Simulation summary

cubic gallium monoarsenide, Os_Ga center, charge 0, spin 1/2, about C3v symmetry, nucleus: As with 1 Os at 2.40 Å and 3 Ga at 2.46 Å, 2.4 Å from the atom with the most spin | DD-PBE0 on HSE06 geometries (remark: sensitive to the k-mesh) | quadrupole coupling eQVzz/h of ⁷⁵As: -53.6 MHz | net spin on the atom (in its Voronoi cell): 0.085 electrons
4H-carborundum in P6_3mc, substitutional As on the Si site adjacent to substitutional vanadium on the Si site, 4H polytype, charge +1, spin 1/2, on the hexagonal site of Si and the quasi-cubic site of Si, about Cs symmetry, nucleus: As with 4 C at 1.91 to 1.93 Å, part of the defect, 3.17 Å from the atom with the most spin | r2SCAN on HSE06 geometries | quadrupole coupling eQVzz/h of ⁷⁵As: -11.6 MHz | net spin on the atom (in its Voronoi cell): 0.019 electrons
wurtzite GaN in P63mc, As on N's site next to interstitial H, charge 0, spin 1/2, about Cs symmetry, nucleus: As with 4 Ga at 2.27 to 2.30 Å, part of the defect, 3.21 Å from the atom with the most spin | HSE06 (remark: this charge is never the stable one; the sign means little, as η is near 1) | quadrupole coupling eQVzz/h of ⁷⁵As: 14.6 MHz | field-gradient asymmetry η: 0.94